Simulation summary

compound & system & theory & remark & result \\
\hline
neutral Cr atom interacting with a neutral Nb atom in vacuum & lowest-energy electronic solution found, vs. two non-interacting atoms & scalar-relativistic r2SCAN & not checked against measurements & two-body interaction energy at 0.6 Å separation 920.8 eV; two-body interaction energy at 0.7 Å separation 525.8 eV; two-body interaction energy at 0.8 Å separation 293.2 eV; two-body interaction energy at 0.9 Å separation 166.3 eV; two-body interaction energy at 1 Å separation 95.78 eV; two-body interaction energy at 1.1 Å separation 55.02 eV \\
interstitial H near the interfaces of Hf0.5Zr0.5O2 over SiO2 on Si(001) & 4.8 Å into the amorphous Hf0.5Zr0.5O2 from interface 2, the first interface of SiO2 with Hf0.5Zr0.5O2, bonded to 1 O at charge +1, bonded to 1 Hf + 2 Zr at charge -1 & r2SCAN & one site in one model; the H stays a proton, with its electrons on the stack's own atoms; the same calculation in HSE06 missed its lab check & U_eff (q = 0) -2.00 eV \\
amorphous InGaZnO4 with 6.9 OH groups/nm² & surface O atom (bonded to Ga, and to Mo of the adsorbate; level with the adsorbate-free surface's top heavy atom) beside the adsorbed product of the step O-H* + MoO2Cl2 → O-MoO2Cl* + HCl, adsorption density 0.86 nm⁻² & r2SCAN on r2SCAN+rVV10 geometries & one small patch, and a learned potential made the glass; the surface is metastable, as it has a lower form; the product may have lower forms & ground-state QTAIM charge of O -1.10 e; O Bader charge (core-hole state, incl. hole charge) -0.69 e \\
reaction Rh(acac)(cod)(g) → Rh(s) + CH2CO(g) + 5 C2H2(g) + CO(g) + 7/2 H2(g) & acac: acetylacetonate, cod: 1,5-cyclooctadiene & CCSD(T) with measured sublimation enthalpies & - & ΔH_rxn(298 K) 13.13 eV \\